When triclinic TiK₃F₆ [P1̄, triclinic] is calculated with r²SCAN+U, the cell volume per atom is 17 Å³ per atom. We ran r²SCAN on Y3RhAu2In3 [P-62m] and found that its real part ε_1 of the complex permittivity for 633 nm light is 4.5 and its absorptive part ε_2 of the complex permittivity for 633 nm light is 22. When monoclinic MnTl₂K₂O₆ [C2/m, monoclinic] is calculated with r²SCAN, the density-of-states mass of conduction electrons is 0.57 m0, the effective conduction band density of states (300 K) is 1.1e+19 per cm³, the energy offset of the next same-spin conduction band is 0.70 eV, the effective mass of holes is 4.9 m0, the m_h* (DOS) is 5.5 m0 and the valence band effective density of states N_v at 300 K is 3.3e+20 per cm³. We ran r²SCAN on orthorhombic Zr₃GeC [Cmcm, orthorhombic] and found that its unscreened plasma energy of the conduction electrons is 3.81 eV, its minimum unscreened ħω_p over polarizations is 2.97 eV, its first (lowest) plasmon energy is 17.98 eV, its solar absorptance of an opaque sample is 51 %, its daylight transmission at 10 nm thickness is 29 % and its bandwidth of hyperbolic dispersion is 0.00 eV. When cubic IrLaBa₂O₆ [Fm3̄m, cubic] is calculated with HSE06, the theoretical energy gap is 0.9 eV. When trigonal Ni₂LaCaAs₂ [P3̄m1, trigonal] is calculated with r²SCAN, the small-sphere absorption in water over the 400–700 nm range is 20 μm²/μm³ and the small-sphere absorption in water over the 700–1350 nm range is 9.4 μm²/μm³. We ran r²SCAN on tetragonal Rh₅TaMg₂B₂ [P4/mbm, tetragonal] and found that its density of states at the Fermi level with spin-orbit coupling is 0.24 per eV per atom and its binding energy per atom relative to free atoms (SOC included) is 5.57 eV/atom. We ran r²SCAN on tetragonal Lu₅Si₃O [I4/mcm, tetragonal] and found that its bulk modulus is 77.2 GPa. We ran r²SCAN on SrPt2Al [R-3m] and found that its free-carrier plasma frequency is 4.25 eV, its Fermi velocity v_F (rms) is 5.77 ×10⁵ m/s, its electrical resistivity times electron MFP is 16.9 ×10⁻¹⁶ Ω m², its minimum plasma energy ħω_p is 3.38 eV, its maximum plasma frequency is 5.60 eV and its figure of merit ρλ along the optimal transport axis is 10.3 ×10⁻¹⁶ Ω m². We ran r²SCAN+rVV10 on BiAlSCl4 [I-4] and found that its electron effective mass m* is 3.10 m0. When orthorhombic ordered In₂.₅Ga₀.₅Bi [Pbam, orthorhombic] is calculated with r²SCAN+rVV10, the In 5s contribution to N(E_F) in states per eV per In atom is 0.14, the In 5p contribution to N(E_F) in states per eV per In atom is 0.29, the Ga 4s contribution to N(E_F) in states per eV per Ga atom is 0.13, the Ga 4p contribution to N(E_F) in states per eV per Ga atom is 0.27, the Bi 6s contribution to N(E_F) in states per eV per Bi atom is 0.046 and the Bi 6p contribution to N(E_F) in states per eV per Bi atom is 0.49. When Bi6TaO12 [R-3] is calculated with r²SCAN, the first-neighbor distance r(Ta–O) is 1.99 Å and the first-neighbor distance r(Bi–O) is 2.17 Å.